Computed values

We ran DFT-r2SCAN on BaSc<sub>2</sub>As<sub>2</sub> in I4/mmm and found that its N(E) within ~0.2 eV of E<sub>F</sub> is 0.949 states/eV per atom, its direction-averaged ω<sub>p</sub> is 2.819 eV, its ħω_p,ab is 2.709 eV, its intraband plasma frequency ω<sub>p</sub> (E ∥ c) is 3.026 eV, its ρ × λ (directional average) is 18.62 10⁻¹⁶ Ω m² and its resistivity–mean free path product in the basal plane is 17.80 10⁻¹⁶ Ω m². When Ca<sub>2</sub>CdSnN in P4/mmm is calculated with MACE-MPA-0 (machine-learned potential), the ΔE<sub>f</sub> is -0.53 eV/atom. We ran DFT-HSE06 on Na3La3S3Te2Se in Cm and found that its calculated direct gap E<sub>g</sub>,dir is 2.956 eV and its hole conductivity effective mass (directional harmonic mean) is 0.743 m_e. We ran DFT-r2SCAN on CoNiAgIr in Pmm2 (+1% uniaxial strain along [010]) and found that its net magnetization is 0.92 μ_B/atom. When In6Te3SeS2 in P1 is calculated with HSE06+D3(BJ), the calculated VBM–CBM gap is 1.41 eV. We ran DFT-r2SCAN on NiAs-type NbS in P63/mmc (+2% uniaxial strain along [1-100], other dimensions held) and found that its calculated VBM–CBM gap is 0.00 eV. When 4H-ZnS in P63mc (at 7.5 GPa) is calculated with DFT-HSE06, the calculated VBM–CBM gap is 3.68 eV. Measurements on ZnS (4H, P63mc) at ambient pressure find a band gap of 3.85 eV. We ran HISS+SOC on BiSbTe3 in P2/m (at 1.5 GPa) (remark: doubtful: the k-points may have missed a band edge, or a crossing of bands) and found that its calculated VBM–CBM gap is 0.29 eV.